{"formula": "a free-standing (011) film of 4 cation layers cut from monoclinic (P21/c) ZrO2", "case": "bare", "xc": "r²SCAN+rVV10", "remark": "not checked against measurements", "specific surface energy (mean of both faces) [J/m^2]": 1.7, "energy difference E − Em (m: bulk monoclinic P21/c phase) [meV per cation]": 1025.8, "abs. face-to-face vacuum-level offset [eV]": 0.00}
{"formula": "a free-standing (110) film of 8 cation layers cut from monoclinic (P21/c) HfO2", "case": "with 1 NH3 taken up on each face per 38 Å² cell", "xc": "r²SCAN+rVV10", "remark": "not checked against measurements", "specific surface energy (mean of both faces, relative to the crystal and free NH3 at 0 K) [J/m^2]": 1.2, "E_form from bulk monoclinic P21/c and free molecular NH₃ at 0 K [meV per cation]": 352.9, "average adsorption energy E_ads per NH₃ molecule, referenced to the clean slab (negative if favourable) [eV]": -1.669}